Computed values

Task: estimate the r2SCAN result for LaAu4Sb in F-43m.
Answer: shear modulus 8.0 GPa, modulus of elasticity in tension 23.3 GPa, Poisson's ratio 0.46, mass density 13.3 g/cm^3, bulk modulus (K) 106 GPa and universal anisotropy index A^U 0.15